- H/Si(111) at a coverage of one H on every top-layer Si atom, etch step (*Si)GeH(OH)2 + HF(g) + H2O(g) → *SiH + GeHF(OH)2(g) + H2O(g) (HF breaking the last Ge-Si back bond, with H2O as the proton's relay), supercell cross-section 1.15 nm²: HSE06-D3(BJ)//r2SCAN+rVV10 (remark: not checked against measurements) co-adsorption energy of both molecules before reaction (negative if bound) -1.09 eV, reaction energy (from the separated reactants to the separated products) -0.02 eV, reaction energy (from the separated reactants to the adsorbed products, before desorption) -0.75 eV, desorption energy of both gaseous products 0.73 eV
- α-cristobalite SiO2(101) with 4.9 Si-H per nm², etch step (*O)3SiH + HF(g) + NH3(g) → (*O)2SiHF + *OH + NH3(g) (HF breaking the Si-O back bond, with NH3 as the proton's relay), supercell cross-section 1.63 nm²: HSE06-D3(BJ)//r2SCAN+rVV10 with a CCSD(T) cluster correction (remark: not checked against measurements) co-adsorption energy of both molecules before reaction (negative if bound) -0.80 eV, reaction energy (from the separated reactants to the separated products) 0.15 eV, reaction energy (from the separated reactants to the adsorbed products, before desorption) -0.39 eV
- β-Si₃N₄(0001) with surface group densities of 6.0 nm⁻² for NH₂ and 6.0 nm⁻² for NH, etch step (*N)2(*NH)SnF + HF(g) + H2O(g) → (*N)2SnF2···*NH2 + H2O(g) (HF adding across the Sn-N back bond (to *NH), with H2O as the proton's relay; Sn in place of the reacting Si atom), supercell cross-section 1.50 nm²: rev-vdW-DF2//r2SCAN+rVV10 (remark: not checked against measurements) co-adsorption energy of both molecules before reaction (negative if bound) -1.28 eV, reaction energy (from the separated reactants to the separated products) -1.11 eV, reaction energy (from the separated reactants to the adsorbed products, before desorption) -1.54 eV, desorption energy of the gaseous product 0.43 eV